First-principles data

We ran DFT-PBEsol on Ag7Ni (Fm-3m) (remark: doubtful) and found that its density of states within about 0.4 eV of the Fermi level is 0.369 states/eV per atom.